Calculated properties

At the GGA-PBE level, the (11-20) surface of rhombohedral SrMgSeTe (R3m) (film thickness 8.7 Å) shows an average distance from each atom to its closest neighbor of 2.747 Å, a geometric slab thickness excluding atomic radii of 7.484 Å and a shortest interatomic distance of 2.595 Å. At the GGA-PBEsol level, a neutral La vacancy (8-fold site) in La2Sb (I4/mmm) (30-atom cell) shows a density of states within about 0.4 eV of the Fermi energy of 1.091 states/eV per atom.